Computed values

We ran HSE06 ΔSCF on r²SCAN geometries on F_i–Mg_Si in 4H-silicon carbide in P63mc, No. 186 (4H polytype, charge -1, on the Si site with 4 C at 1.88 to 1.89 Å, atom: C with 1 F at 1.44 Å and 3 Si at 1.87 to 1.88 Å, 1.4 Å from the defect) (remark: such values missed their lab check) and found that its C 1s core-level shift relative to the same site in the perfect crystal is 1.76 eV and its C 1s core-level binding energy shift relative to the average over C sites in the perfect crystal is 1.78 eV.